Computed values

Within DFT (r2SCAN), near-interface N_O plus F in an a-SiO2/a-InGaZnO4 stack (3.0 Å into the a-InGaZnO4 from interface 1) (remark: one site in one model; shallow levels aren't counted; includes a wider rearrangement of the stack; its depth differs with its charge) is found to have a charge state stable throughout the band gap of amorphous InGaZnO4 of 4 e.